Simulation summary

| Formula | Case | Method | Remark | Integrated IR absorption intensity per cell, polarised along the surface normal [km/mol] |
|---|---|---|---|---|
| amorphous SiO2 surface with 4.1 OH groups per nm² | band of the O-H stretch of hydrogen-bonded OH bonded to Si (the 2nd highest in wavenumber of 3 such; one mode per cell) at the reacting site after the step O-H* + SiMe3(OMe) → O-SiMe2(OMe)* + CH4, in-plane cell area of 1.5 nm² | PBEsol | not checked against measurements; one small patch, and a learned potential made the glass; the product may have lower forms | 1.5 |
| dimerized Si(100) slab (2×1 reconstruction, one terminal H per dimer atom) | band of the symmetric Si-O stretch of O bonded to C and Si (mixed with the skeletal bend at CH bonded to two C; the lower in wavenumber of 2 such; one mode per cell) at the reacting site after the step Si-H* + SiPh(OMe)3 → Si-SiPh(OMe)2* + MeOH, in-plane cell area of 1.2 nm² | rev-vdW-DF2 | not checked against measurements; the product may have lower forms | 10 |
| amorphous InGaZnO4 surface with 6.9 OH groups per nm² | band of the symmetric Al-C stretch of CH3 bonded to Al (mixed with the rock of CH3 bonded to Al; one mode per cell) at the reacting site before the step O-H* + O-AlMe2* → (O)2AlMe* + CH4 (earlier: AlMe3 monomer binds at O-H and loses Me as CH4), in-plane cell area of 1.2 nm² | PBEsol | not checked against measurements; one small patch, and a learned potential made the glass | 0.1 |
| hydroxylated α-Al2O3(0001) with a bridging OH density of 15.3 nm⁻² | band of the Mo-F stretch of F bonded to Mo (mixed with the Al-O stretch of OH bonded to two Al; the lower in wavenumber of 2 such; one mode per cell) at the reacting site before the step O-H* + O-MoF5* → (O)2MoF4* + HF (earlier: MoF6 binds at O-H and loses F as HF), in-plane cell area of 1.4 nm² | PBEsol | not checked against measurements; less sure, as it couples to atoms that were held | 10 |
| (0001) face of beta-Si3N4 carrying 6.0 NH2 sites and 6.0 NH sites per nm² | band of the umbrella of CH3 bonded to C (one mode per cell) at the reacting site after the step N-H* + Si(nPr)(OMe)3 → N-Si(nPr)(OMe)2* + MeOH, in-plane cell area of 1.5 nm² | PBEsol | not checked against measurements; the product may have lower forms | 2.3 |
| bare molybdenum (110) substrate | band of the in-plane vibration of H bonded to three Mo (mixed with the up-and-down vibration of H bonded to three Mo; the higher in wavenumber of 2 such; one mode per cell) at the reacting site before the step OMe* + H* → MeOH (earlier: MeOH dissociates at a bond to H), in-plane cell area of 1.1 nm² | PBEsol | not checked against measurements | 0.3 |
| bare ruthenium (0001) substrate | band of the skeletal bend at C bonded to O, two Ru and W (mixed with the skeletal bend at C bonded to O and W; skeletal bend at W bonded to five C and four Ru; the highest in wavenumber of 3 such; one mode per cell) at the reacting site after the step W(CO)6 → W(CO)5* + CO*, in-plane cell area of 1.0 nm² | rev-vdW-DF2 | not checked against measurements; the product may have lower forms | 19 |
| monoclinic HfO2(001) after amination, bearing bridging NH2 at 3.8 nm⁻² and bridging OH at 3.8 nm⁻² | band of the symmetric Si-C stretch of CH3 bonded to Si (one mode per cell) at the reacting site after the step N-H* + SiMe3(NMe2) → N-SiMe3* + HNMe2, in-plane cell area of 1.1 nm² | rev-vdW-DF2 | not checked against measurements; the product may have lower forms | 0.0 |
| otherwise H-covered 4H-SiC(000-1) with bilayer steps | band of the bend of CH bonded to three Si (2 modes per cell) at the reacting site after the step SiH4(g) → SiH3* + H* (at an atom of a step's edge and the lower terrace's nearest (bare Si and bare C); with very narrow terraces), in-plane cell area of 2.6 nm² | rev-vdW-DF2 | not checked against measurements; the product may have lower forms | 0.1 |